[PBEsol on rescaled r²SCAN geometries] Cu (copper) in Fm-3m, Cl_Cu–Cl_Cu defect pair, supercell with 108 lattice sites (remark: the same calculation in r2SCAN missed its lab check on indium's pairs in Cu and Ag; the two sharing one site, which wasn't tried, may be lower; the interaction reaches far, so further shells and periodic images may matter): binding energy Eb in the most energetically favorable arrangement identified (positive values indicate attraction) = 0.556 eV